Simulation summary

Ga2AlAs3 [I-4m2] was studied in DFT-PBE, where its cell length a equals 4.067 Å, its lattice parameter c equals 17.18 Å, its volumetric mass density equals 4.572 g/cc, its mean nearest-neighbour (NN) spacing equals 2.485 Å, its shortest bond length from Al to its first coordination sphere equals 2.481 Å and its maximum distance from Al to its first-shell neighbors equals 2.481 Å.